Calculations on ThAg₂K₂S₄ [C2/m, No. 12] with r²SCAN yield an electron band mass of 0.61 mₑ.
With GGA-PBEsol, we obtain for half-Heusler SnCoV [F4̄3m, No. 216] an electron band mass of 0.40 mₑ.
With optB88-vdW, we obtain for AlInZn₃Se₅S [R3, No. 146] an electron band mass of 0.14 mₑ.
Calculations on OsSrK₂O₆ [Fm3̄m, No. 225] with GGA-PBEsol yield an electron band mass of 0.80 mₑ.
Calculations on VNb₃S₁₀ [Pm, No. 6] with r2SCAN+D3(BJ) (remark: doubtful) yield an electron band mass of 0.46 mₑ.
Calculations on BeZnCd2SeTe3 [Amm2] with r2SCAN+SOC yield an electron band mass of 0.13 mₑ.
With LDA, we obtain for Rb5BrI4 [I4/mmm] an electron band mass of 0.34 mₑ.
Calculations on BaRaSe₂ [R3̄m, No. 166] with r2SCAN+SOC yield an electron band mass of 0.43 mₑ.
Calculations on NaRb₂TeH [P4/mmm, No. 123] with r²SCAN yield an electron band mass of 0.43 mₑ.
With LDA, we obtain for aluminium niobate (AlNbO₄) [P2/c, No. 13] an electron band mass of 1.36 mₑ.
With PBEsol+D3(BJ), we obtain for LiH₂I [Pmmn, No. 59] (remark: doubtful) an electron band mass of 0.77 mₑ.
Calculations on Al₂Ga₂InP₅ [I4̄m2, No. 119] with r²SCAN yield an electron band mass of 0.31 mₑ.
Calculations on Ba3Bi2O8 [R-3m] with r2SCAN+D3(BJ) yield an electron band mass of 0.37 mₑ.
Calculations on Ga₈P₄As₃Sb [P3m1, No. 156] with HSE06 yield an electron band mass of 0.18 mₑ.
Calculations on K6PbGeSe6 [Cm] with WC yield an electron band mass of 0.45 mₑ.
Calculations on Al₂InScN₄ [P4̄m2, No. 115] with mTASK yield an electron band mass of 0.31 mₑ.
With mBEEF, we obtain for Fr5HBr4 [I4/m] an electron band mass of 0.61 mₑ.
Calculations on Sb₂PS₂ [C2/m, No. 12] with rVV10 (remark: doubtful: the gap is so narrow that the bands may be inverted) yield an electron band mass of 0.19 mₑ.
Calculations on Cu₂CaSiS₄ [I4̄2m, No. 121] with LDA (remark: doubtful) yield an electron band mass of 0.86 mₑ.
With TASK, we obtain for Pb₂Sn₂SSe₃ [R3m, No. 160] an electron band mass of 0.19 mₑ.
Calculations on CuBiO2 [C2/m] with PBEsol+U yield an electron band mass of 0.49 mₑ.
Calculations on SrAg2S2 [P-3m1] with WC yield an electron band mass of 0.14 mₑ.
With r2SCAN+D3(BJ), we obtain for Na₂ClI [I4̄2d, No. 122] an electron band mass of 0.40 mₑ.
Calculations on InRb₃H₆ [Fm3̄m, No. 225] with GGA-PBEsol yield an electron band mass of 0.33 mₑ.